Simulation summary

When tetragonal HfPt5Si (P4/mmm) is calculated with r²SCAN, the energy of formation is -1.0 eV/atom.
We ran HSE06, as a correction to r2SCAN+rVV10 on the (0001) face of hexagonal GaCl2F (P63/m) (against: GaAs) and found that its ionisation energy by HSE06 is 9.12 eV and its electron affinity by HSE06 is 3.76 eV.